Computed values

CaSrSi(010) surface (Pnma), t_film = 9.8 Å; HSE06@PBE; calculated lowest direct band-gap energy E_dir: 0.718 eV
GaAlN2(100) surface (P-4m2), t_film = 7.9 Å; PBE0; calculated lowest direct band-gap energy E_dir: 4.096 eV
TlAs (F-43m), (110) surface, 6.7 Å film; GGA-PBE; calculated lowest direct band-gap energy E_dir: 0.367 eV
KO4Cl, (001) film, about 7 Å thick, with S for the outermost O; RPBE; calculated lowest direct band-gap energy E_dir: 2.204 eV
Al6As5P (Cm); HSE06@PBE; calculated lowest direct band-gap energy E_dir: 2.388 eV
tetragonal platinous sulfide(101) surface, t_film = 12.1 Å; GGA-PBEsol; calculated lowest direct band-gap energy E_dir: 0.549 eV; vs observed: bulk PtS (P42/mmc): band gap 0.64 eV (thermal gap)
Cd2AsCl (P3m1), (11-20) surface, 4.4 Å film; HSE06 hybrid DFT; calculated lowest direct band-gap energy E_dir: 2.868 eV
α-quartz GeO2 (P3221), (0001) surface, 9.5 Å film; HSE06@PBE; calculated lowest direct band-gap energy E_dir: 5.476 eV; vs observed: bulk GeO2 (hexagonal, quartz type, P3121): band gap 6.6 eV